Computed values

Compound	Space group	System	Functional	EA [eV]
(010) orthorhombic CuGa2AsSe2 surface	#36	film thickness 6.8 Å	HSEsol	3.84
monoclinic BaScAuS3 (barium scandium gold sulfide)	#11	(010) face, film thickness 9.8 Å	r2SCAN+rVV10	3.81